compound; system; functional; remark; result
amorphous indium gallium zinc oxide with an atomic ratio of In:Ga:Zn = 1:3:6; "Zn atom (bonded to 4 O; 3.90 Å from the defect) at an O vacancy (charge +2; the missing O was bonded to 1 Ga and 2 Zn; nearest metals Zn at 1.8 Å, Ga at 2.4 Å, Zn at 2.5 Å, Zn at 2.7 Å and Ga at 2.8 Å)"; LAK on r2SCAN geometries; "such values missed their lab check; a learned potential made the glass; includes a lasting rearrangement of the glass; the sign means little, as η is near 1"; quadrupole coupling C_Q of ⁶⁷Zn -18.4 MHz
a-Ga-Zn-O (cation ratio Ga:Zn = 2:1); "Zn atom (bonded to 4 O; 2.63 Å from the defect) at an O vacancy with one H 3.5 Å away (charge -1; as H on metal; the missing O was bonded to 2 Ga and 1 Zn; the metals nearest to the vacant site are Ga at 1.3 Å, Ga at 1.8 Å, Zn at 2.1 Å, Ga at 3.2 Å and Ga at 3.5 Å)"; r²SCAN; "such values missed their lab check; a learned potential made the glass; metals trap two of the electrons"; "quadrupole coupling C_Q of ⁶⁷Zn 28.4 MHz; field-gradient asymmetry η 0.40"